r²SCAN gives the (110) surface of Ba2YMoO6 (space group Fm-3m) (11.8 Å film) an average nearest-neighbor distance of 2.141 Å, a vertical distance between the film's topmost and bottommost nuclei of 11.23 Å and a minimum nearest-neighbour distance of 1.782 Å. r²SCAN gives a (110)-oriented surface of vanadium antimonide (V₅Sb₄) (space group I4/m) (20.7 Å slab) an average nearest-neighbor distance of 2.641 Å, a vertical distance between the film's topmost and bottommost nuclei of 18.76 Å and a minimum nearest-neighbour distance of 2.496 Å. r²SCAN predicts that the (110) surface of Cu3BiSe4 (space group Pmn21) (10.4 Å film) has an average nearest-neighbor distance of 2.390 Å, a vertical distance between the film's topmost and bottommost nuclei of 9.914 Å and a minimum nearest-neighbour distance of 2.280 Å. r²SCAN predicts that a (100)-oriented surface of Ba-Pd-Ag compound BaPd₂Ag₄ (space group I4/mmm) (7.0 Å slab) has an average nearest-neighbor distance of 2.824 Å, a vertical distance between the film's topmost and bottommost nuclei of 6.215 Å and a minimum nearest-neighbour distance of 2.745 Å. GGA-PBEsol predicts that a (101̄1) slab of aluminum phosphide (AlP₃) (approximately 10 Å thick, with Ga on the outermost Al sites) has an average nearest-neighbor distance of 2.274 Å, a vertical distance between the top and bottom atoms of 7.485 Å and a shortest interatomic distance between a substituted site and the remainder of the film of 2.449 Å. GGA-PBEsol gives the (010) surface of Pb3Sn2S2Te3 (space group Cm) (8.7 Å film) an average nearest-neighbor distance of 2.808 Å, a vertical distance between the film's topmost and bottommost nuclei of 6.860 Å and a minimum nearest-neighbour distance of 2.638 Å. r²SCAN predicts that a (100)-oriented surface of V-Co compound V₃Co₇ (space group C2/m) (18.6 Å slab) has an average nearest-neighbor distance of 2.373 Å, a vertical distance between the film's topmost and bottommost nuclei of 17.05 Å and a minimum nearest-neighbour distance of 2.244 Å. HSE gives the (11-20) surface of LaTlSeTe (space group R3m) (8.9 Å film) an average nearest-neighbor distance of 3.012 Å, a vertical distance between the film's topmost and bottommost nuclei of 7.014 Å and a minimum nearest-neighbour distance of 2.842 Å. r²SCAN predicts that a (112̄0)-oriented surface of ordered Zr₀.₅Ti₀.₅PtSi (space group R3m) (4.2 Å slab) has an average nearest-neighbor distance of 2.445 Å, a vertical distance between the film's topmost and bottommost nuclei of 2.549 Å and a minimum nearest-neighbour distance of 2.354 Å. r²SCAN gives the (001) surface of TiTa2Ge3Si3 (space group C2) (20.0 Å film) an average nearest-neighbor distance of 2.595 Å, a vertical distance between the film's topmost and bottommost nuclei of 18.10 Å and a minimum nearest-neighbour distance of 2.524 Å. r²SCAN gives a (100)-oriented surface of francium aluminum germanide (FrAlGe) (space group P4/nmm) (10.8 Å slab) an average nearest-neighbor distance of 2.935 Å, a vertical distance between the film's topmost and bottommost nuclei of 9.944 Å and a minimum nearest-neighbour distance of 2.495 Å. r²SCAN gives a (112̄0)-oriented surface of Pd-Ag-Sn compound Pd₅AgSn₃ (space group P6₃/mcm) (7.9 Å slab) an average nearest-neighbor distance of 2.663 Å, a vertical distance between the film's topmost and bottommost nuclei of 6.987 Å and a minimum nearest-neighbour distance of 2.546 Å.